Simulation summary

Sc<sub>3</sub>AsS<sub>2</sub> (C2/m), point defect P<sub>As</sub>, substitution level 1/5 by PET-OMAD-S (machine-learned potential) => substitution energy E<sub>sub</sub> -0.45 eV